Simulation summary

r2SCAN+D3(BJ) gives SnLiCsBr₅Cl (#1) a ΔE_mix vs. P312 CsLiSnCl₆ and P312 CsLiSnBr₆ of -0.996 meV atom⁻¹.